SrNb2V2O11 (space group Cm), Zr substituting for V (site 1 of 2), 1 in 4
functional: r2SCAN
M_tot per cell: 1 μ_B
maximum spin magnetic moment on a single atom: 0.414 μ_B

Hf1 Mg1 O6 Y2 (space group P2_1/c), P_O center (site 3 of 3), sublattice concentration 1/24
functional: optB88-vdW
M_tot per cell: 1 μ_B
maximum spin magnetic moment on a single atom: 0.637 μ_B

F6 Ga1 K2 Li1 (space group Fm-3m), Zn_Ga center, sublattice concentration 1/4
functional: SCAN
M_tot per cell: 1 μ_B
maximum spin magnetic moment on a single atom: 0.248 μ_B

S4 Sn1 Te1 (space group Pmn2_1), Bi_Te center, sublattice concentration 1/4
functional: r2SCAN+D3(BJ)
remark: doubtful: the moment doesn't fit the electron count, so bands are partly filled on this k-mesh
M_tot per cell: 0.556 μ_B
maximum spin magnetic moment on a single atom: 0.078 μ_B

Cs3 F6 Rh1 (space group R-3), Rh_i^{0} center, 30-atom simulation cell
functional: rMGGAC
M_tot per cell: 1 μ_B
maximum spin magnetic moment on a single atom: 0.984 μ_B

In6Se5S (space group P3m1), P substituting for S, 1 in 4
functional: vdW-DF-cx
remark: doubtful: the moment doesn't fit the electron count, so bands are partly filled on this k-mesh
M_tot per cell: 0.778 μ_B
maximum spin magnetic moment on a single atom: 0.276 μ_B

Ca1 K2 O4 Sn1 (space group P2/m), Ca_Sn^{0} center, 32-atom simulation cell
functional: r2SCAN
M_tot per cell: 2 μ_B
maximum spin magnetic moment on a single atom: 0.495 μ_B

Fe3 Mn5 (space group Cmmm), V_Fe^{0} center (next to 4 Fe and 8 Mn), 32-atom simulation cell
functional: HSEsol
remark: doubtful: the result may owe much to the strain of another method's geometry
M_tot per cell: 107.3 μ_B
maximum spin magnetic moment on a single atom: 3.837 μ_B

Ga3AlP4 (space group P-1), neutral P interstitial, 32-atom cell
functional: MVS
remark: doubtful: the moment doesn't fit the electron count, so bands are partly filled on this k-mesh
M_tot per cell: 0.890 μ_B
maximum spin magnetic moment on a single atom: 0.195 μ_B

chalcopyrite CuInTe2, Zr_Cu center, sublattice concentration 1/8
functional: mBEEF
remark: doubtful: the moment doesn't fit the electron count, so bands are partly filled on this k-mesh
M_tot per cell: 1.5 μ_B
maximum spin magnetic moment on a single atom: 0.839 μ_B

Li2 O1 (space group P4_2/mnm), P_O center, sublattice concentration 1/8
functional: SCAN
M_tot per cell: 1 μ_B
maximum spin magnetic moment on a single atom: 0.354 μ_B

F5 Ga1 Sn1 (space group C2/c), Tl_Sn center, sublattice concentration 1/4
functional: PBEsol
M_tot per cell: 1 μ_B
maximum spin magnetic moment on a single atom: 0.241 μ_B

Br4 Nb1 O1 Rb1 (space group C2), Sr_Rb center, sublattice concentration 1/4
functional: r2SCAN+D3(BJ)
M_tot per cell: 1 μ_B
maximum spin magnetic moment on a single atom: 0.230 μ_B

Cu1 K1 Te1 (space group P6_3/mmc), Pb_Cu center, sublattice concentration 1/8
functional: PBEsol
remark: doubtful: the moment doesn't fit the electron count, so bands are partly filled on this k-mesh
M_tot per cell: 0.667 μ_B
maximum spin magnetic moment on a single atom: 0.170 μ_B

CsNaC2 (space group Pbcm), neutral H interstitial, 32-atom cell
functional: optB86b-vdW
remark: doubtful: the moment doesn't fit the electron count, so bands are partly filled on this k-mesh
M_tot per cell: 0.884 μ_B
maximum spin magnetic moment on a single atom: 0.075 μ_B

w-BN, Ni_B center, sublattice concentration 1/36
functional: BLYP
M_tot per cell: 3 μ_B
maximum spin magnetic moment on a single atom: 1.622 μ_B

β-FeSi2, Nb_Fe center (site 2 of 2), sublattice concentration 1/16
functional: MS-PBEl
M_tot per cell: 1.001 μ_B
maximum spin magnetic moment on a single atom: 0.401 μ_B

double perovskite Bi2MnNiO6 (space group P2_1/c), F_i^{0} center, 40-atom simulation cell
functional: r2SCAN
M_tot per cell: 19 μ_B
maximum spin magnetic moment on a single atom: 2.708 μ_B

UNi5 (space group F-43m), Fe substituting for Ni (16-fold site), 1 in 20
functional: PBEsol
remark: doubtful: the moment doesn't fit the electron count, so bands are partly filled on this k-mesh
M_tot per cell: 2.143 μ_B
maximum spin magnetic moment on a single atom: 2.456 μ_B

Hf3TiS4Se4, Nb substituting for Hf (site 2 of 3) in a sheet, 1 in 9
functional: r2SCAN
remark: doubtful: the moment doesn't fit the electron count, so bands are partly filled on this k-mesh
M_tot per cell: 0.500 μ_B
maximum spin magnetic moment on a single atom: 0.277 μ_B

sinoite (Si2N2O), Si-site vanadium, sublattice concentration 1/16
functional: EV93
M_tot per cell: 1.001 μ_B
maximum spin magnetic moment on a single atom: 0.952 μ_B

Br5 In1 Sn2 (space group Fmmm), Zn_In center, sublattice concentration 1/4
functional: SOGGA
remark: doubtful
M_tot per cell: 1.002 μ_B

Ba3 Mn1 O9 Sn2 (space group P-3m1), V_Sn^{0} center, 30-atom simulation cell
functional: r2SCAN
M_tot per cell: 5.924 μ_B
maximum spin magnetic moment on a single atom: 2.625 μ_B

Cu2 Ge1 Hg1 S3 Se1 (space group Cm), In_Hg center, sublattice concentration 1/4
functional: HSE06
remark: doubtful
M_tot per cell: 0.250 μ_B
maximum spin magnetic moment on a single atom: 0.053 μ_B

F6 Mn1 Rb2 V1 (space group Fm-3m), v_Rb^{0} center, 30-atom simulation cell
functional: MN15-L
remark: doubtful
M_tot per cell: 9.064 μ_B
maximum spin magnetic moment on a single atom: 2.522 μ_B

B2 O6 U1, Be_B center in a sheet, sublattice concentration 1/6
functional: r2SCAN
remark: doubtful: the cell isn't fully relaxed
M_tot per cell: 1 μ_B
maximum spin magnetic moment on a single atom: 0.322 μ_B

Cd2Zn3Se5 (space group Cm), Fe substituting for Zn (site 1 of 2), 1 in 9
functional: PBEsol
M_tot per cell: 4.002 μ_B
maximum spin magnetic moment on a single atom: 3.221 μ_B

CdAs2 (space group I4122), Re substituting for Cd, 1 in 8
functional: LDA
remark: doubtful: the moment doesn't fit the electron count, so bands are partly filled on this k-mesh
M_tot per cell: 0.551 μ_B
maximum spin magnetic moment on a single atom: 0.296 μ_B

Co1 Mg2 O6 W1 (space group R3), Ag_Mg center (site 1 of 2), sublattice concentration 1/8
functional: PBEsol+SOC
M_tot per cell: 12.97 μ_B
maximum spin magnetic moment on a single atom: 2.698 μ_B
largest single-atom μ_orb (magnitude): 0.221 μ_B

Te4O9 (space group R-3), Au substituting for Te (6-fold site), 1 in 8
functional: rev-vdW-DF2
M_tot per cell: 0.999 μ_B
maximum spin magnetic moment on a single atom: 0.079 μ_B

I4 K1 Rb2 Tl1 (space group P2/m), Tl_i^{0} center, 32-atom simulation cell
functional: PBEsol
M_tot per cell: 1 μ_B
maximum spin magnetic moment on a single atom: 0.181 μ_B

Ba4 O10 Ru3 (space group Cmce), Fe_Ru center (site 1 of 2), sublattice concentration 1/6
functional: HSEsol
M_tot per cell: 10 μ_B
maximum spin magnetic moment on a single atom: 1.502 μ_B